{"compound": "product complex of the gas-phase ligand exchange Pt(acac)2 + AlH3 → PtH(acac) + AlH2(acac)", "system": "singlet; acac: acetylacetonate", "method": "ωB97X-D3(BJ)", "r_Al–O (bond formed during the reaction) [Å]": 1.82, "Al-O Mayer bond order (bond formed by the reaction)": 0.75}
{"compound": "HfCp2Cl2 adsorbed on Ru(0001), with a full layer of H in fcc hollows", "system": "coverage 0.99 per nm², intact", "method": "rev-vdW-DF2", "remark": "not checked against measurements", "binding energy to the surface (negative if bound) [eV]": -0.63}
{"compound": "CCC* → C2* + C* on Si-terminated TaSi2(10-12)", "method": "r2SCAN+rVV10//rev-vdW-DF2", "remark": "not checked against measurements; the surface itself rearranges", "ΔE_r (each adsorbed species calculated separately) [eV]": 1.03}
{"compound": "the gas-phase reaction WMe5 → WMe4 + Me", "method": "ωB97M-V//PBE0-D3(BJ)", "ΔH_diss(298 K) of the bond [kJ mol⁻¹]": 167.6, "Gibbs free energy of reaction at 298 K and 1 bar [kJ mol⁻¹]": 123, "Gibbs free energy of reaction at 500 K and 1 bar [kJ mol⁻¹]": 91, "Gibbs free energy of reaction at 700 K and 1 bar [kJ mol⁻¹]": 60}
{"compound": "aqueous P2O7⁴⁻", "system": "singlet; ligand, in any protonation state: pyrophosphate", "method": "B3LYP-D4/C-PCM with no outer waters", "highest harmonic frequency [cm-1]": 1069}
{"compound": "gaseous ZnH(OMe)", "method": "PBE0-D3(BJ)", "electric dipole moment [D]": 1.13, "HOMO level [eV]": -7.35, "computed HOMO–LUMO gap [eV]": 6.81, "ZPVE [kJ mol⁻¹]": 125.3, "standard molar entropy at 298 K [J/(mol K)]": 296, "harmonic vibrational frequency of the most intense IR band [cm-1]": 1149}
{"compound": "polar orthorhombic (Pca21) ZrO2 with Ba on 6.25% of the cation sites and W on 6.25% of the cation sites", "system": "stress-free, one quasi-random Zr28Ba2W2O64 cell, single domain, axis 1 the long one and 3 along the polarization as counted from fluorite", "method": "LDA", "remark": "not checked against measurements; uncertain, as one strain is very soft", "d31 piezoelectric coefficient [pm/V]": -2.9, "d32 piezoelectric coefficient [pm/V]": 0.3, "d15 piezoelectric coefficient [pm/V]": -2.5, "d24 piezoelectric coefficient [pm/V]": 15.4}
{"compound": "amorphous SiO2 film surface with an areal OH density of 4.1/nm²", "system": "HfCl4 adsorbed on a full inhibitor layer of methanesulfonic acid (bound by MeSO3H + OH* → CH3SO3* + H2O; 3.4 per nm²), 1.45 nm² cell", "method": "optB88-vdW//r2SCAN+rVV10", "remark": "not checked against measurements; one patch of a glass that a learned potential made; the slab has a lower form", "E_ads of the molecule (negative = bound) [eV]": -1.27}
{"compound": "InGaZnO4 in the amorphous phase", "system": "Zn atom (with a share of the trapped electrons; neighbours O at 1.96 and 2.00 Å; nearest metal Ga at 2.49 Å; 1.65 Å from the defect) at an O vacancy (charge 0; the missing O was bonded to 2 Ga and 2 Zn; nearest metals Ga at 1.4 Å, Zn at 1.6 Å, Zn at 2.3 Å, Ga at 2.4 Å and Zn at 3.5 Å)", "method": "r2SCAN", "remark": "a learned potential made the glass", "s-electron gain inside the atomic sphere vs. the same atom with no defect": 0.11}
{"compound": "bare W(110)", "system": "reaction [S]* + HfCpCl3 → Cl* + [S]Hf(C5H5)Cl2* (HfCpCl3 = trichloro(cyclopentadienyl)hafnium) at a full inhibitor layer of butanethiol (bound by BuSH → C4H9* + S* + ½ H2; 2.7 per nm²), 1.48 nm² cell, gas at 10 Pa", "method": "transition-state theory on optB88-vdW//r2SCAN+rVV10", "remark": "not checked against measurements; an unconfirmed saddle; the product can fall back, so it assumes a further step that takes 1 s; the separated products may be too high; the top may be a constrained point on the way into the layer; with estimated vibrations", "log10(r_net / s⁻¹) per site at 150 °C, competing reactions neglected": -9.7, "log10(r_net / s⁻¹) per site at 250 °C, competing reactions neglected": -10.7, "log10(r_net / s⁻¹) per site at 350 °C, competing reactions neglected": -11.3}
{"compound": "β-ZrF4(100) with one added ZrF4 unit", "system": "ligand transfer F* + Hacac → acac* + HF, which hands acac to the added Zr atom (originally bonded to 6 F), 1.54 nm² cell", "method": "rev-vdW-DF2//r2SCAN+rVV10", "remark": "r2SCAN+rVV10 missed its lab check on barriers; a higher saddle may lie on the way; a lower path may exist; a surface atom is also pulled from its site; the barrier may be largely the molecule's release from another site; the saddle may be that of another motion", "ΔE‡ relative to the adsorbed state [eV]": 0.44, "E_TS relative to the separated reactants [eV]": -0.85, "reverse barrier from the adsorbed products [eV]": 0.34, "E_a,overall (largest rise from any state to a later one, incl. desorption) [eV]": 0.70}
{"compound": "TiN(111), with a full layer of O in the places of the next N, after adsorbing 3.2 F per nm²", "system": "removal of one surface atom as TiF(g), 0.93 nm² cell", "method": "r2SCAN+rVV10", "remark": "not checked against measurements; a rebuilt layer, which a real surface needn't reach; an upper bound", "energy of removal at the most favourable site found, using surface ligands where any are needed [eV]": 7.94}
{"compound": "surface reaction CCHO* + O* ⟶ CCO* + OH* on the Ir(211) slab", "method": "rev-vdW-DF2", "remark": "this method missed its lab check", "barrier height from the separately adsorbed reactants [eV]": 1.62}
{"compound": "amorphous gallium-zinc oxide (2:1 Ga:Zn)", "system": "Ga atom (with a share of the trapped electrons; neighbours O at 1.85, 1.88 and 1.93 Å; nearest metal Ga at 2.64 Å; 1.61 Å from the defect) at an O vacancy (charge 0; the missing O was bonded to 3 Ga; nearest metals Ga at 1.4 Å, Ga at 1.6 Å, Ga at 2.3 Å, Zn at 3.2 Å and Ga at 3.3 Å)", "method": "r2SCAN", "remark": "a learned potential made the glass", "s-electron gain inside the atomic sphere vs. the same atom with no defect": 0.05}
{"compound": "gas-phase reaction Hf(NMe2)3(OSiH3) → Hf(NMe2)2(OSiH3) + NMe2", "method": "a collision-limit estimate on ωB97M-V//PBE0-D3(BJ)", "remark": "not checked against measurements", "upper bound on log10(k∞/s⁻¹) at 200 °C": -23.1, "upper bound on log10(k∞/s⁻¹) at 300 °C": -15.5, "upper bound on log10(k∞/s⁻¹) at 400 °C": -10.2}
{"compound": "gaseous CH3N(CH3)SiH2SiHF2", "method": "ωB97X-D3(BJ)", "electric dipole moment [D]": 1.59}
{"compound": "amorphous indium gallium oxide (In:Ga = 1:1) with self-trapped holes forming a peroxide defect of charge +2", "system": "on atoms within a few Å of an O site at the top of the valence band, originally bonded to In at 2.04 Å, In at 2.10 Å, In at 2.11 Å, Fermi level at the conduction band minimum, against the perfect film", "method": "HSE06", "remark": "a learned potential made the glass; not checked against measurements, and a related check on crystals missed; one site in one model", "E^f (q = +2) [eV]": 3.18}
{"compound": "β-Ga2O3", "space_group": "C2/m", "system": "N on O's site next to a vacancy of Ga, charge +4, at a 4-fold site of Ga and a 4-fold site of O, C1 but nearly Cs symmetry, local vibrational mode: the 3rd highest of 3, mostly of atoms other than the defect's N", "method": "r2SCAN", "fraction of the mode's kinetic energy on an O atom 1.26 Å from the defect's N (larger fraction of 2 such atoms)": 0.36, "fraction of the mode's kinetic energy on an O atom 1.26 Å from the defect's N (smaller fraction of 2 such atoms)": 0.36, "fraction of the mode's kinetic energy on one O atom 1.24 Å from the defect N atom": 0.27}
{"compound": "AlN(10-10), with one NH2 on each top Al and one H on each top N, after replacing 4.3 NH2 per nm² by Cl", "system": "0.93 nm² cell", "method": "r2SCAN+rVV10", "number of cleaved back bonds in the supercell": 0.0}
{"compound": "h-BN", "space_group": "P63/mmc", "system": "Gd on B's site", "method": "DD-RSH-CAM", "remark": "4f levels left out", "(+1/0) donor level above the valence band [eV]": 1.34, "(+1/0) donor level below the conduction band [eV]": 5.39, "(0/-1) acceptor level above the valence band [eV]": 5.86, "(0/-1) acceptor level below the conduction band [eV]": 0.87}
{"compound": "Ni2VGa", "space_group": "Fm-3m", "system": "r2SCAN structure", "method": "r2SCAN with spin–orbit coupling + Boltzmann transport with a constant relaxation time", "remark": "the same calculation in r2SCAN missed its lab check on Hall coefficients for a constant mean free path; the lattice has imaginary phonons at 295 K in one or more functionals", "low-field ordinary Hall constant at 295 K (positive if hole-like) [×10⁻¹⁰ m³/C]": 1.36}
{"compound": "CrB-type ScSi", "system": "r2SCAN structure, axes c < a < b", "method": "LAK + Boltzmann transport with a constant mean free path", "remark": "not checked against measurements", "transverse Lorentz-force magnetoresistance Δρ/ρ (mean over three axes, B × MFP = 100 T nm) [%]": 0.63, "transverse Lorentz-force magnetoresistance Δρ/ρ (mean over three axes, B × MFP = 1000 T nm) [%]": 27, "longitudinal orbital MR ratio [ρ(B) − ρ(0)]/ρ(0) at Bℓ = 100 T nm, three-axis mean [%]": 0.36, "longitudinal orbital MR ratio [ρ(B) − ρ(0)]/ρ(0) at Bℓ = 1000 T nm, three-axis mean [%]": 15}
{"compound": "amorphous In_5Si_1O_x", "method": "HSE06", "remark": "a learned potential made the glass; not checked against measurements", "mean m*_e (electron effective mass) [mₑ]": 0.264}
{"compound": "wurtzite GaN co-doped with Zn (8.33% of cation sites) and Si (8.33% of cation sites)", "system": "(0001) film at -2% biaxial strain, one quasi-random Ga40Zn4Si4N48 cell, single domain", "method": "LDA", "remark": "not checked against measurements", "piezoelectric coefficient e33 [C/m²]": 0.57, "piezoelectric coefficient e31 [C/m²]": -0.68, "piezoelectric coefficient e15 [C/m²]": -0.42, "effective thin-film piezoelectric coefficient e31,f [C/m²]": -0.83}